Calculated properties

Compound	Space group	System	Method	Remark	Formation energy [eV atom⁻¹]
Fe₃Ni₂	R3̄m	-	WC	-	0.0
S₅TeW₃	Cm	two-dimensional structure, 1-layer-thick film	PBEsol	doubtful: it includes the strain energy of another functional's geometry	-0.7
Al₅Co₄Ti₃	Pm	-	PBEsol	-	-0.4
ordered Sc₀.₅In₀.₂₅Ga₀.₂₅N	P4/mmm	-	PBEsol	-	-1.0
Al₂InO₆Sc	Cm	-	AM05	-	-2.7
ScZnAlO4	R3m	-	PBEsol	-	-2.6
MoSi₆W₂	C222	-	PBE	doubtful: it includes the strain energy of another functional's geometry	-0.3
ordered PbAl₁.₅Ga₀.₅O₄	P1	-	LDA	-	-2.5
BrNNaTi	R3m	-	PBE	doubtful: it includes the strain energy of another functional's geometry	-1.0
ordered NbWTe₁.₅Se₂.₅	-	two-dimensional structure	r2SCAN	doubtful: it includes the strain energy of another functional's geometry	-0.6
rhombohedral K₂O₃Sn₂	-	-	SevenNet-0+D3(BJ) (machine-learned potential)	-	-1.6
ordered Zr₀.₂₅Hf₀.₅Ti₀.₂₅N	Cm	-	r2SCAN	doubtful: it includes the strain energy of another functional's geometry	-2.0